Computed values

## Ga3AgRh2 in P4/mmm, #123
GGA-PBEsol results
C33: 154.9 GPa
C44: 41.56 GPa
unscreened plasma energy averaged over polarisation directions: 4.176 eV
ω_p (basal plane): 3.963 eV
c-axis unscreened plasma energy: 4.571 eV
ρ_0λ averaged over transport directions: 16.96 10⁻¹⁶ Ω m²

## Pd2CaGeSi in I4mm, #107
GGA-PBEsol results
C33: 171.5 GPa
C44: 44.29 GPa
unscreened plasma energy averaged over polarisation directions: 5.212 eV
ω_p (basal plane): 5.077 eV
c-axis unscreened plasma energy: 5.472 eV
ρ_0λ averaged over transport directions: 11.16 10⁻¹⁶ Ω m²